Simulation summary

PET-OMAD-S (machine-learned potential) predicts that the (010) surface of V<sub>2</sub>O<sub>5</sub> (Pmmn, orthorhombic) (17.4 Å film) has a surface energy σ of 0.67 J m-2.

PET-OMat-S+D3(BJ) (machine-learned potential) gives Al<sub>2</sub>TeSe (P-6m2, hexagonal) an E<sub>f</sub> of -0.44 eV per atom.

HSE03 predicts that the (100) surface of GeSc2Te4 (I-4m2) (5.9 Å film) has an IP of 5.21 eV.

DFT (LDA) predicts that the (11-20) surface of GaAlNAs (P3m1) (8.8 Å film) (remark: doubtful: it includes the strain energy of another functional's geometry) has a surface energy σ of 0.18 J m-2.

PET-MAD-S 1.6+D3(BJ) (machine-learned potential) predicts that BiSbTe3 (P21/m) has an atomic volume of 34.1 Å³/atom.

DFT-PBEsol predicts that the (11-20) surface of SnGe2SeTe2 (P3m1) (6.3 Å film) has an electron affinity of 4.31 eV.

DFT (r2SCAN) gives the (100) surface of TiVO4 (P-421m) (9.1 Å film) a net magnetization of 0.17 Bohr magnetons per atom.

optB86b-vdW gives the (001) surface of Si (5.5 Å film, hydrogen-capped) an IP of 5.52 eV.

rigid-ion Morse (force field) predicts that ZrSiGe<sub>2</sub>O<sub>8</sub> (P2/m, monoclinic) has an atomic volume of 10.0 Å³/atom.

DFT (LDA) predicts that indium substituting for tin (next to 4 Hf, 4 Ni and 2 Ti) in Sn<sub>2</sub>Ni<sub>2</sub>TiHf (Pmn2<sub>1</sub>, orthorhombic) (1 in 8) has a theoretical largest eigenvalue gap in the neighborhood of the Fermi level of 0.422 eV and a theoretical energy gap between occupied and unoccupied states of 0.000 eV.

DFT-PBE gives CuAgF<sub>4</sub> (P2<sub>1</sub>/c, monoclinic) an atomic volume of 14.1 Å³/atom.

DFT-PBEsol predicts that the (11-20) surface of In2Ga3As5 (R3m) (8.2 Å film) has an average distance from each atom to its closest neighbor of 2.492 Å, a vertical distance between the film's topmost and bottommost nuclei of 7.178 Å and a shortest interatomic contact of 2.426 Å.

DFT-PBEsol gives the (100) surface of Ni<sub>2</sub>Fe<sub>3</sub> (C2/m, monoclinic) (5.7 Å film) a net magnetization of 1.90 Bohr magnetons per atom.

DFT-PBEsol predicts that VTiSi<sub>4</sub> (Amm2, orthorhombic) has an electronic DOS in a window of about ±0.2 eV centered on the Fermi energy of 0.533 states/eV per atom.

DFT-PBEsol predicts that SnMg<sub>2</sub>SiN<sub>4</sub> (P2<sub>1</sub>, monoclinic) has an E<sub>f</sub> of -0.83 eV per atom.

MACE-MPA-0 (machine-learned potential) gives the (111) surface of Pt3Au (Pm-3m) (11.6 Å film) a surface energy σ of 1.29 J m-2.

DFT-PBE predicts that a neutral antimony antisite on the aluminum site (next to 2 P and 2 Sb) in Al<sub>4</sub>P<sub>3</sub>Sb (Amm2, orthorhombic) (32-atom cell, from the pure elements) (remark: doubtful) has a defect formation enthalpy ΔH<sub>f</sub> of 2.60 eV.

DFT-PBEsol predicts that As substituting for S (site 1 of 4) in Cd2Zn3S4Se (R3m) (6.25% As) (remark: doubtful: the moment doesn't fit the electron count, so bands are partly filled on this k-mesh) has a total magnetization of the cell of 0.556 μB and a maximum spin magnetic moment on a single atom of 0.128 μB.

HSE06@PBE gives the (110) surface of InP (12.5 Å film) an IP of 5.58 eV. Experiment gives it an ionisation energy of 5.68 eV (single crystal, (110) face, photoelectric threshold).

PET-OMat-S (machine-learned potential) predicts that zirconium substituting for sodium in Th<sub>3</sub>Na (Pm-3m, cubic) (1 in 8) has a substitution energy E<sub>sub</sub> of -1.36 eV.

DFT-PBE gives AuCd (P-6m2) a theoretical band-gap energy of 0.00 eV.

DFT (LDA) gives Nb2O3Se (P3m1) (under -3% of biaxial strain in the (0001) plane (on the ordered crystal's own axes)) (remark: doubtful) an electronic DOS in a window of about ±0.4 eV centered on the Fermi energy of 0.773 states/eV per atom.

DFT-PBE predicts that a sheet of Sn3S3TeSe2 has an average distance from each atom to its closest neighbor of 2.679 Å, a z<sub>max</sub> − z<sub>min</sub> of the atomic positions of 3.305 Å, a lattice parameter along the a axis of 6.636 Å, an average distance between Se and its 3 nearest neighbours of 2.717 Å and an average distance between Te and its 3 nearest neighbours of 2.913 Å.

DFT-PBE gives silicon substituting for aluminum in GaAlAs<sub>2</sub> (P4/mmm, tetragonal) (1 in 8) an electronic DOS in a window of about ±0.4 eV centered on the Fermi energy of 0.467 states/eV per atom.